## Fe4F13 (C2/m)
r²SCAN+U results
atomic volume: 12.8 A^3/atom

## tetragonal SrCu2PdO4 (P4_2/mmc)
r2SCAN meta-GGA results
atomic volume: 11.7 A^3/atom